First-principles data

r²SCAN+rVV10 predicts that a surface Ti atom (bonded to 8 Si, and to N of the adsorbate; 0.1 Å above the adsorbate-free surface's top heavy atom) beside reacted HfCp(NMe2)3 (split into C6H18HfN3 (on Si and Ti) and C5H5 (on Ti)) on pristine (001) facet of C54-type TiSi2 (coverage 0.64 per nm²) (remark: the thin slab distorts; the surface is metastable, as it has a lower form; other products may be lower) has a shortest Ti-Si bond distance of 2.56 Å, a longest Ti-Si bond distance of 2.84 Å and a Ti–N bond length to the adsorbate of 2.21 Å.